Computed values

## the aqueous cleavage of the Si-Si bond of Si(OH)3-Si(SiH3)2GeH3 (a cluster model of SiGe) by water, 3 further explicit waters, in pure water, associative path
ωB97M-V/SMD//B3LYP-D4 results
remark: this method missed its lab check
Δ‡G at 25 °C (greatest increase from the reactants or any preceding local minimum): 70.3 kJ mol⁻¹
log10 k (Eyring, per bond, k in s⁻¹, 25 °C, pure water): 0.5

## aqueous reaction GeF3-NH2 + F⁻ (Ge–N cleavage, cluster model of an oxidized Ge nitride surface), 1 M etchant, 3 more waters treated explicitly, associative channel
PBE0-D3(BJ)/SMD//B3LYP-D4 results
remark: this method missed its lab check
Δ‡G at 25 °C (greatest increase from the reactants or any preceding local minimum): 70.4 kJ mol⁻¹
decadic logarithm of the Eyring–Polanyi rate per bond in s⁻¹ at 25 °C with etchant at 1 mol dm⁻³: 0.5

## manganese substituting for Sc at the Σ11 (113)[1-10] symmetric tilt grain boundary in L1₂ Al3Sc, 0.9 solutes per nm² of boundary
r²SCAN results
remark: not checked against measurements
most-stable-site segregation energy, bulk Al3Sc same-site reference, negative when bound: -0.65 eV

## amorphous indium zinc oxide with an atomic In:Zn ratio of 1:2, Zn atom (bonded to 4 O; 3.11 Å from the defect) at interstitial H (charge -1; as H on metal; nearest metals Zn at 1.6 Å, In at 2.2 Å, Zn at 2.4 Å, In at 3.1 Å and Zn at 3.1 Å)
LAK on r²SCAN geometries results
remark: such values missed their lab check; a learned potential made the glass; usually not the lowest form at this charge
⁶⁷Zn quadrupole coupling C_Q (eQV_zz/h): 25.8 MHz

## tungsten nitride (WN) (Pm-3m), potassium incorporated on the tungsten sublattice
RPBE on r²SCAN geometries results
remark: not checked against measurements
solution energy of K relative to bulk K and bulk W: 7.53 eV

## anatase TiO2 with 1 B for Ti and 1 Ta for Ti in 16 formula units, lowest arrangement found, stress-free, space group P1, the ideal anatase cell's axes a ≤ b
LDA results
remark: the same calculation in PBEsol on the r2SCAN+rVV10 structure missed its lab check
aa component of the electronic dielectric tensor: 6.37
high-frequency dielectric constant along b: 6.54
optical-frequency dielectric constant for E ∥ c: 5.95

## α-cristobalite SiO2(101) with 4.9 single silanols per nm², reaction O-SiH(NMe2)2* + Me2NNH2 → O-SiH(NMe2)(NHNMe2)* + HNMe2 (co-reactant's ligand exchange; following O-H* + SiH(NMe2)3 → O-SiH(NMe2)2* + HNMe2; the grafted Si is bonded to one O of the surface), 1.63 nm² cell
HSE06-D3(BJ)//r²SCAN+rVV10 with a ωB97M-V cluster correction results
remark: r2SCAN+rVV10 missed its lab check on barriers; a higher saddle may lie on the way
ΔE‡ relative to the adsorbed reactants: 1.32 eV
energy of the activated complex with the isolated reactants taken as zero: 0.21 eV
reverse activation energy relative to the adsorbed products: 0.99 eV

## the reaction Zr(CH3)2Cp2* → Zr(CH2)(CH3)Cp2* + H* on Al-terminated D023-ZrAl3(110)
rev-vdW-DF2 results
remark: the barrier may be too low, as DFT didn't follow the whole path
carbon-hydrogen distance in the activated complex (bond being broken): 1.51 Å
imaginary frequency of the transition state (magnitude, rigid slab): 1136 cm^-1
net atomic Bader charges summed over the adsorbate in the transition state: -0.98 e
E_ZPE(TS) − E_ZPE(IS): -0.15 eV

## second saddle point for aqueous scission of the Si-O bond in Si(CH3)F2-OSiH3 by the HF2⁻ anion (low-k SiCOH cluster model), 3 further explicit waters, etchant at 1 mol/L, associative path; at this point: H transfer
ωB97M-V/SMD//B3LYP-D4 results
remark: the vibrations don't confirm a saddle
Wiberg bond order (WBO) of the silicon–oxygen bond to the leaving group: 0.42
net atomic charge of the silicon centre from intrinsic atomic orbitals: 1.93 e
intrinsic atomic orbital (IAO) charge of the departing oxygen: -0.92 e

## bare MgO(100), ordered monolayer of the carboxylic acid C9H18O2 (R-COOH → RCOO* + H*, R = octyl, H* on a surface anion), 3.25 molecules per nm², 2 per cell
r²SCAN+rVV10 on rev-vdW-DF2 geometries results
remark: this kind of calculation missed its lab check; such changes were mostly too negative
work function change upon coating (vacuum level shift, no band bending): 0.77 eV

## interstitial F in amorphous In-Ga-Zn oxide (In:Ga:Zn = 1:1:4), mean over sites
DD-PBE0 results
remark: a learned potential made the glass; not checked against measurements; a lower hop is often missed; one hop doesn't show how mobile it is
lowest barrier to a single site-to-site hop of F, q = -1: 0.80 eV

## α-GaN, pair made of boron incorporated on the gallium sublattice and phosphorus incorporated on the nitrogen sublattice, charge 0, Cs symmetry, local vibrational mode: the 2nd highest of 7
PBEsol at r²SCAN's lattice results
remark: may lie within the host's longitudinal optical band
harmonic frequency: 749 cm^-1

## Cl-terminated Si(111) (initially one Cl per surface Si) with 5.2 Cl atoms per nm² replaced by F, recoil ejection of SiF from the surface, COM kick to SiF along the outward normal, E_recoil = 7.684 eV, 3 Si-Si bonds to slab, group's Si at depth 2.06 Å from topmost atom, A_cell = 1.15 nm², T = 0 K, one run
r²SCAN molecular dynamics results
rise in potential energy 9.41 fs into the simulation: 0.90 eV
rise in potential energy 19.96 fs into the simulation: 2.80 eV
rise in potential energy 33.5 fs into the simulation: 4.57 eV
rise in potential energy 49.78 fs into the simulation: 5.18 eV
rise in potential energy 67.86 fs into the simulation: 5.52 eV
rise in potential energy 90.69 fs into the simulation: 6.36 eV

## Cu (Fm-3m), Co impurity on the (111) surface, hcp-site adsorption of Co on the 12.4 Å wide terraces of unreconstructed (557), A steps ({100} microfacets), 1 adatom per 7.6 Å of step
PBEsol results
μ(Co): 2.0 μ_B

## O vacancy close to the o-Hf0.5Zr0.5O2(100)/a-Al2O3 heterointerface, interface 1, depth 3.4 Å into a-Al2O3, 3 aluminum neighbors
HISS results
remark: one site in one model; a metastable level in HSE06; the defect moves or rebonds away from this site; a lower structure may be missing; the same calculation in HSE06 missed its lab check
E(+2/+1) − Ev, orthorhombic Hf0.5Zr0.5O2: 6.20 eV

## amorphous phase of In-Ga-Zn-O with 5:1:3 cation stoichiometry, O atom (bonded to 3 In and 1 Zn at 2.04 to 2.26 Å), quenched structure 5, no defects
r²SCAN with semicore states results
remark: such values missed their lab check; a learned potential made the glass
oxygen-17 quadrupolar coupling C_Q: 1.58 MHz

## InGaZnO4 in the amorphous phase, O atom (bonded to 2 In, 1 Ga and 1 Zn; 2.88 Å from the defect) at an O vacancy with one H 2.3 Å away (charge -1; as H on metal; the missing O was bonded to 3 In and 1 Ga; the metals nearest to the vacant site are In at 1.9 Å, In at 1.9 Å, Ga at 2.1 Å, In at 2.6 Å and Ga at 3.6 Å)
r²SCAN results
remark: such values missed their lab check; a learned potential made the glass; it may ionize in a larger cell; metals trap two of the electrons, and in HSE06 such forms are almost never as stable as charge +1
oxygen-17 quadrupolar coupling C_Q: 3.31 MHz
η (EFG): 0.84

## dissociation of adsorbed (CH3)3CNH2 into adsorbed (CH3)3CNH and H on Cl-precovered Mo(110) (8.0 Cl atoms per nm²), slab cell with a surface area of 1.12 nm²
harmonic transition-state theory on r²SCAN+rVV10//rev-vdW-DF2 results
remark: the same calculation in rev-vdW-DF2 missed its lab check on clean surfaces' barriers; the layer rearranges into a higher form than its reference, and a lower one may exist; may be too fast, as any rise to the separated fragments isn't counted
log10(kf/s⁻¹) at 200 °C: 2.8
log10(kf/s⁻¹) at 300 °C: 4.5
log10(kf/s⁻¹) at 400 °C: 5.7
log10 of the reactive sticking probability at 300 °C, assuming no blocking by the layer: -10.5

## Sn diffusion along the coincidence interface of Cu(111) with C-terminated 3C-SiC(-1-1-1), 13:9 lattice match, 13.9° rotation, strains of -1.4% and -1.4% in SiC
PBEsol results
remark: the same calculation in r2SCAN missed its lab check; an idealized interface
migration barrier of the Sn_Cu–V_Cu complex in the [-101] direction: 1.17 eV
migration barrier of the Sn_Cu–V_Cu complex in the [1-21] direction: 1.17 eV

## monoclinic ZrO2 (P21/c), Y on Zr's site next to a vacancy of O, charge -1, on the O site with 3 Zr at 2.05 to 2.16 Å, atom: Zr with 6 O at 2.05 to 2.31 Å, 2.0 Å from the defect
r²SCAN ΔSCF results
remark: such values missed their lab check, which had only other elements
Zr 3d binding energy shift with respect to the pristine bulk: -1.30 eV
Zr 3d BE shift due to initial-state effects, relative to the perfect lattice: -0.56 eV
final-state contribution to the Zr 3d core-level shift relative to the perfect crystal: -0.74 eV

## OH on As's site in free-standing monolayer arsenene (buckled honeycomb)
dielectric-dependent range-separated hybrid r²SCAN results
stable charge state at midgap Fermi level: 0.00 e
upper end of the range of stable charges: 1 e
most negative thermodynamically stable charge: -1 e

## (001)Si/Si4O5N2 structure, Si atom (bonded to 1 H at 1.47 Å, 1 N at 1.71 Å and 2 Si at 2.33 to 2.35 Å; bonded to the added H; 1.2 Å into the Si from the interface) at interstitial H (charge -1; 0.1 Å into the amorphous Si4O5N2 from the interface) in a stack
HSE06 ΔSCF results
remark: atoms' shifts narrowly missed their lab check; one small model of the interface; the frozen core made Si's shifts 12% too large in test molecules
binding-energy shift of the Si 2p photoemission line from its mean position in the defect-free Si interior: 0.04 eV

## amorphous Ta39Al14N47 with one added Na atom, relaxed from the largest voids, site-averaged
RPBE on r²SCAN geometries results
remark: the same calculation in r2SCAN missed its lab check; a learned potential made the glass; other atoms move most in some hops; single hops understate the barrier to diffusion
lowest single-hop migration barrier: 1.51 eV
dissolution energy at the saddle point of the lowest-barrier hop, relative to bulk Na: 2.75 eV

## COOH(ad) on a Ru(0001) slab preloaded with 2.5 acac ligands per nm², 1.59 nm² cell, acac: acetylacetonate
rev-vdW-DF2 results
q_Bader(ads): -0.44 e
work function shift upon adsorption: -0.18 eV
top harmonic vibrational frequency of the adsorbed species: 3133 cm^-1

## GeO2 glass, reaction Ge-O + NH3 → Ge-NH2 + H-O of one molecule with one Ge-O bond, mean value for 3 representative bonds
rev-vdW-DF2 on r²SCAN+rVV10 geometries results
remark: barely checked against measurements; a learned potential made the glass; probably about 0.2 eV too low, to judge by coupled cluster on molecules; at some sites the attacked bond doesn't fully break; a higher saddle may lie on the way; includes the molecule's move from another atom, where it may react more easily; at some sites a higher saddle may lie on the way
activation energy relative to the molecule's lowest-energy state next to the bond: 1.83 eV

## the gas-phase abstraction Al(CH3)3 + Br → Al(CH2)(CH3)2 + HBr
collision-limit rate theory on r²SCAN-D4//ωB97X-D3(BJ) results
remark: no saddle was found, and the real rate may be far lower; the pair may be trapped as a complex
log10 of an upper limit on the rate constant (cm³ molecule⁻¹ s⁻¹) at 100 °C in the high-pressure limit: -11.8
log10 of an upper limit on the rate constant (cm³ molecule⁻¹ s⁻¹) at 200 °C in the high-pressure limit: -10.8
log10 of an upper limit on the rate constant (cm³ molecule⁻¹ s⁻¹) at 300 °C in the high-pressure limit: -10.2
log10 of an upper limit on the rate constant (cm³ molecule⁻¹ s⁻¹) at 400 °C in the high-pressure limit: -9.8

## hydrogen interstitial defect in amorphous In-Ga-Sn oxide of metal composition In:Ga:Sn = 4:1:1, average over sites, Fermi energy at the conduction band bottom, with respect to ½H2
DD-PBE0 results
remark: a learned potential made the glass; not checked against measurements; some of its traps are shallow in r2SCAN, and may ionise in a larger cell
E^f (q = -1): 0.53 eV

## amorphous HfO2 on amorphous Al2O3, O atom (bonded to 1 Al at 1.71 Å and 1 Hf at 1.95 Å with an angle of 152°; 3.2 Å from the defect's centre; 0.4 Å into the amorphous HfO2 from the interface) at an O vacancy with added F (charge +1; 0.1 Å into the amorphous Al2O3 from the interface) in a stack
PBEsol ΔSCF on HSE06 geometries results
remark: atoms' shifts narrowly missed their lab check; one small model of the interface; includes a wider rearrangement of the stack; atoms move off their sites
O 1s chemical shift from the average binding energy in the bulk-like region of the amorphous HfO2 in the absence of the defect: -0.53 eV
O 1s binding energy shift due to initial-state effects, relative to the line averaged over the interior of the amorphous HfO2 before the defect is introduced: -0.93 eV
final-state shift ΔEFS(O 1s) vs. the mean line inside a-HfO2 without the defect: 0.40 eV

## amorphous indium gallium oxide with an atomic In:Ga ratio of 2:1, O atom (bonded to 1 In and 2 Ga; 3.30 Å from the defect) at an O vacancy with one H 2.6 Å away (charge -1; as H on metal; the missing O was bonded to 2 In and 1 Ga; the metals nearest to the vacant site are In at 1.4 Å, In at 1.9 Å, Ga at 2.2 Å, In at 3.4 Å and In at 3.4 Å)
r²SCAN results
remark: such values missed their lab check; a learned potential made the glass; metals trap two of the electrons, and in HSE06 such forms are almost never as stable as charge +1
oxygen-17 quadrupolar coupling C_Q: 5.14 MHz
η (EFG): 0.09

## hexagonal BN, pair made of a boron antisite on the nitrogen site and a hydrogen interstitial, at the measured lattice, charge 0, Cs symmetry, local vibrational mode: the only one, mainly a stretch of B-H
PBEsol results
harmonic frequency: 2275 cm^-1

## P42/nmc tetragonal Hf0.5Zr0.5O2, Y on 12.5% of cation sites, compensating O vacancies on 3.12% of O sites, on a (001) polar-phase template at +2% epitaxial strain, in its own energetically favored orientation, one Hf14Zr14Y4O62 quasirandom configuration
r²SCAN+rVV10 results
remark: the tetragonal cell is distorted, and is tetragonal only on average
mean in-plane stress (tensile positive): 7.7 GPa

## α-AlF3(01-12) at the pentacoordinated surface site, ligand transfer F* + NbCl5 → Cl* + NbFCl4, which hands Cl to a top Al atom (originally bonded to 5 F), 1.92 nm² slab cell
HSE06-D3(BJ)//r²SCAN+rVV10 results
remark: not checked against measurements
pre-reaction adsorption energy, negative for a bound state: -1.68 eV